Calculated properties

At the r2SCAN meta-GGA level, elpasolite LuKRb2F6 (space group #225) shows a magnetic moment per atom of 0.00 μB/atom.

According to r2SCAN+rVV10, FeTeCl7 (space group P1) has a magnetic moment per atom of 0.00 μB/atom.

According to r2SCAN meta-GGA, trigonal CuEu2LiSb2 (space group #164) has a magnetic moment per atom of 2.33 μB/atom.

According to r2SCAN meta-GGA, orthorhombic TiK2SiO5 (space group #36) has a magnetic moment per atom of 0.00 μB/atom.

At the r2SCAN meta-GGA level, rhombohedral AlFe4VTi2 (space group #166) shows a magnetic moment per atom of 0.00 μB/atom.

At the DFT (PBE) level, Na3H5O2(SO4)2 (space group P-1) shows a magnetic moment per atom of 0.00 μB/atom.

At the r2SCAN meta-GGA level, cubic CdSiF6 (space group #225) shows a magnetic moment per atom of 0.00 μB/atom.

At the r2SCAN+U level, triclinic FeCoK3O5 (space group #1) shows a magnetic moment per atom of 0.00 μB/atom.

According to r2SCAN+U, monoclinic NiMgP2O7 (space group #5) has a magnetic moment per atom of 0.00 μB/atom.

At the r2SCAN meta-GGA level, hexagonal Rh2Sr (space group #194) shows a magnetic moment per atom of 0.00 μB/atom.

According to r2SCAN+U, triclinic FeMnP2O7 (space group #1) has a magnetic moment per atom of 0.00 μB/atom.

According to r2SCAN meta-GGA, rhombohedral VNaI3 (space group #148) has a magnetic moment per atom of 0.60 μB/atom.

At the optB86b-vdW level, LuBi2O4I (space group P4/mmm) shows a magnetic moment per atom of 0.00 μB/atom.

At the r2SCAN meta-GGA level, cubic AlCsS2 (space group #215) shows a magnetic moment per atom of 0.00 μB/atom.

According to r2SCAN meta-GGA, rhombohedral Ga3Co8Mn3Sc10 (space group #166) (remark: the magnetic order is undecided) has a magnetic moment per atom of 0.00 μB/atom.

At the r2SCAN+rVV10 level, tetragonal CrSrSb (space group #129) shows a magnetic moment per atom of 0.00 μB/atom.